{"formula": "MoSi2", "sg": "I4/mmm", "case": "stoichiometric crystal", "xc": "r2SCAN + transition-state theory with r2SCAN vibrations", "remark": "this method missed its lab check on diffusion in compounds; a lower path may exist; uses lower magnetic states in which it wasn't relaxed; may not be converged with the cell's size", "Ea(Mo, ∥ c, 300 °C) for net transport, non-tracer [eV]": 8.91, "log10 of the mass-transport (non-tracer) diffusion coefficient of Mo along the c axis in cm²/s at 100 °C": -117.6, "log10 of the mass-transport (non-tracer) diffusion coefficient of Mo along the c axis in cm²/s at 300 °C": -75.6, "log10 of the mass-transport (non-tracer) diffusion coefficient of Mo along the c axis in cm²/s at 400 °C": -64.0, "D0 of Mo for net transport (not tracer), ∥ c [cm²/s]": 500, "activation volume of the non-tracer, net-transport diffusivity of Mo in the [001] direction [atomic volumes]": 1.66}